Crystal, Symmetry, Case, Method, Surface energy [J/m²]
K2CdGeSe4 (100), #82, 7.5 Å thick film, hybrid DFT (HSE06), 0.19